First-principles data

| Crystal | Symmetry | System | Functional | Remark | Result |
|---|---|---|---|---|---|
| In1 Ta3 | P4/mmm | under biaxial strain of +1.2% in the (100) plane | HISS+SOC | - | lowest optical phonon at the zone centre (negative if imaginary) 113.3 cm⁻¹ |
| cubic CsO4Cl | - | - | r²SCAN | - | lowest optical phonon at the zone centre (negative if imaginary) 58.54 cm⁻¹ |
| Al3 As2 Sb1 | P3m1 | under biaxial strain of +2% in the (0001) plane | r²SCAN | - | lowest optical phonon at the zone centre (negative if imaginary) 58.36 cm⁻¹; mean lattice thermal conductivity at 300 K 41.38 W/(m K); lattice thermal conductivity across the c axis at 300 K 46.50 W/(m K); lattice thermal conductivity along the c axis at 300 K 31.16 W/(m K); mean lattice thermal conductivity at 300 K with a single isotope of each element 42.14 W/(m K) |
| Ag1 Eu1 F1 Te1 | P4/nmm | - | r²SCAN | - | lowest optical phonon at the zone centre (negative if imaginary) 47.66 cm⁻¹ |
| Cu2 S1 Se3 Sn1 Zn1 | Cm | same cell size and shape as Cu2CdSnSe3S | PET-OMat-S (machine-learned potential) | - | lowest optical phonon at the zone centre (negative if imaginary) 60.96 cm⁻¹ |
| As1 Ca1 H1 | P21/m | - | PET-OMat-S (machine-learned potential) | - | lowest optical phonon at the zone centre (negative if imaginary) 69.19 cm⁻¹ |
| ordered HgS0.4Se0.2Te0.4 | C2/m | same cell size and shape as Sn5S2SeTe2 | r²SCAN | - | lowest optical phonon at the zone centre (negative if imaginary) -83.29 cm⁻¹ |
| Na2 Te5 | C2/m | - | r²SCAN | - | lowest optical phonon at the zone centre (negative if imaginary) -30.41 cm⁻¹ |
| ordered TiTaSi0.25Ge0.75 | Amm2 | same cell size and shape as Zr4Ta4SiGe3 | MACE-MPA-0 (machine-learned potential) | - | lowest optical phonon at the zone centre (negative if imaginary) -50.26 cm⁻¹ |
| Cu1 In2 Nb1 | P4/mmm | - | HSE06 | - | lowest optical phonon at the zone centre (negative if imaginary) 108.2 cm⁻¹ |
| ScRhAu2 | P4/mmm | +1.5% uniaxial strain along [110] | r²SCAN | - | lowest optical phonon at the zone centre (negative if imaginary) 93.86 cm⁻¹ |
| Ag1 K1 O2 Tl2 | Cm | - | r²SCAN | - | lowest optical phonon at the zone centre (negative if imaginary) 38.51 cm⁻¹; mean electronic relative permittivity 6.929; long-wavelength refractive index (mean over directions) 2.632 |
| C3 S2 | Cmce | at 2 GPa | HSE06+D3 | - | lowest optical phonon at the zone centre (negative if imaginary) 32.74 cm⁻¹ |
| Ti6SnSb2 | P-62m | - | SevenNet-l3i5 (machine-learned potential) | doubtful: it relaxed to a cell whose proportions differ from the given one's by over 8% | lowest optical phonon at the zone centre (negative if imaginary) 60.41 cm⁻¹ |
| As1 B1 In2 N2 | P3m1 | - | r²SCAN | - | lowest optical phonon at the zone centre (negative if imaginary) -277.6 cm⁻¹ |
| Ca3 Mg1 O1 | Pm-3m | - | AM05 | - | lowest optical phonon at the zone centre (negative if imaginary) 154.6 cm⁻¹ |